Computed values

vdW-DF3-opt2 run on (001) FO3SeY surface in P21/c, monoclinic, t_film = 10.6 Å finished: ionization potential = 7.53 eV
HSE06 hybrid DFT run on (010) CdF4Ni surface in Cmmm, orthorhombic, t_film = 10.4 Å finished: ionization potential = 8.55 eV
HISS run on (010) BaO3Pd surface in C2/m, monoclinic, t_film = 8.4 Å finished: ionization potential = 6.89 eV
r2SCAN meta-GGA run on (11-20) C4SiTa2Ti surface in P3m1, trigonal, t_film = 4.9 Å finished: ionization potential = 4.29 eV
DFT-LDA run on (100) Cd5S2Te3 surface in Imm2, orthorhombic, t_film = 6.6 Å finished: ionization potential = 5.68 eV
r²SCAN+D4 run on (010) MgSSe3Zn3 surface in Cm, monoclinic, t_film = 6.0 Å finished: ionization potential = 6.21 eV
r²SCAN+SOC run on (100) Br5Na2Tl3 surface in C2/m, monoclinic, t_film = 12.7 Å finished: ionization potential = 6.04 eV
HSE06 hybrid DFT run on (100) Pb4S3Se surface in Pmmn, orthorhombic, t_film = 10.5 Å finished: ionization potential = 4.53 eV
r²SCAN+D3(BJ) run on (001) InP surface in P42/mnm, tetragonal, t_film = 10.4 Å finished: ionization potential = 5.28 eV [experiment: InP (F-43m): ionisation energy = 5.85 eV]
r2SCAN meta-GGA run on (10-11) As2O6Ra surface in P-31m, trigonal, t_film = 13.9 Å finished: ionization potential = 6.74 eV
SCAN run on (11-20) AgBr3 surface in R-3m, rhombohedral, t_film = 8.4 Å finished: ionization potential = 6.62 eV
DFT (PBEsol) run on (010) AlAsInP surface in Pmm2, orthorhombic, t_film = 10.2 Å finished: ionization potential = 5.13 eV
r²SCAN+D3(BJ) run on Cd3SnSe4 in I-42m, (100) surface, 12.5 Å film finished: ionization potential = 5.48 eV
HSE06 hybrid DFT run on (010) Ag2RaS4Sn surface in I222, orthorhombic, t_film = 14.5 Å finished: ionization potential = 6.04 eV
DFT-LDA run on (11-20) CF2N2Sr2 surface in P-3m1, trigonal, t_film = 4.0 Å finished: ionization potential = 4.88 eV
DFT (PBEsol) run on AgBr2Cs, thin film exposing the (100) face, with a thickness of about 10 Å finished: ionization potential = 5.36 eV
r2SCAN meta-GGA run on (010) S3Sr surface in Aea2, orthorhombic, t_film = 12.1 Å finished: ionization potential = 5.05 eV
DFT (PBEsol) run on (100) CsS2SeTi surface in P-1, triclinic, t_film = 5.4 Å finished: ionization potential = 4.87 eV
DFT (PBEsol) run on (010) Al2Ga2PSb3 surface in Cm, monoclinic, t_film = 8.4 Å finished: ionization potential = 4.87 eV
HSE12s+SOC run on CI2Y2 in P-3m1, trigonal, two-dimensional (2D) nanosheet, number of layers: 1 finished: ionization potential = 5.39 eV
DFT (PBEsol) run on MgBiS2Br, (100) film, about 13 Å thick (on the ordered crystal's own axes), with La for the outermost Bi finished: ionization potential = 3.82 eV
DFT (PBEsol) run on (11-20) BiCuSr surface in P-6m2, hexagonal, t_film = 4.5 Å finished: ionization potential = 3.12 eV
DFT (PBEsol) run on (001) INZn2 surface in Pnma, orthorhombic, t_film = 11.8 Å finished: ionization potential = 6.15 eV
r2SCAN meta-GGA run on AlCrSe3 in Cmc21, orthorhombic, two-dimensional (2D) nanosheet, number of layers: 1 finished: ionization potential = 6.06 eV
HISS run on (11-20) Br6CsMnSc surface in P312, trigonal, t_film = 10.2 Å finished: ionization potential = 7.48 eV
r²SCAN+D3(BJ) run on (11-20) Ba2CuLiP2 surface in P-6m2, hexagonal, t_film = 10.7 Å finished: ionization potential = 3.02 eV
HSE06+D3 run on Hf2S3Se in Pm, monoclinic, two-dimensional (2D) nanosheet, number of layers: 1 finished: ionization potential = 6.63 eV
DFT (PBEsol) run on (010) AgS2Sb surface in Pnma, orthorhombic, t_film = 9.6 Å finished: ionization potential = 5.41 eV
r²SCAN+rVV10 run on (100) BrCl5PtTl2 surface in I4mm, tetragonal, t_film = 6.9 Å finished: ionization potential = 7.12 eV
HSE06 hybrid DFT run on PbCdSnTe3 in Imm2, (100) surface, 4.4 Å film finished: ionization potential = 4.81 eV
r2SCAN meta-GGA run on (010) Bi3InS6 surface in P21/m, monoclinic, t_film = 6.0 Å finished: ionization potential = 5.83 eV
HISS run on (001) AgRbS3 surface in C2/c, monoclinic, t_film = 3.5 Å finished: ionization potential = 5.69 eV